First-principles data

With DFT (PBEsol), we obtain for a Se substitutional on Br (site 2 of 5) in cesium hafnium bromide CsHf2Br9 [P2/c] (1 of 36 replaced) a cell spin magnetic moment of 1 Bohr magnetons and a maximum atom-resolved spin moment of 0.530 Bohr magnetons.
Calculations on a Zr substitutional on Ag (site 1 of 2) in silver orthothiophosphate (Ag3PS4) [Pmn21] (1 of 12 replaced) with DFT (LDA) (remark: doubtful: the moment doesn't fit the electron count, so bands are partly filled on this k-mesh) yield a cell spin magnetic moment of 0.696 Bohr magnetons and a maximum atom-resolved spin moment of 0.274 Bohr magnetons.